Within ωB97M-V//r2SCAN+rVV10, the reaction Zn* + 2 F* + 2 Hacac(g) → Zn(acac)2(g) + 2 HF(g) at the added Zn atom (originally bonded to 5 F) on (110) surface of ZnF2 with one extra ZnF2 unit (A = 1.65 nm² per surface cell) (remark: r2SCAN+rVV10 missed its lab check on which materials etch) is found to have a ΔE_overall per atom removed of 1.24 eV.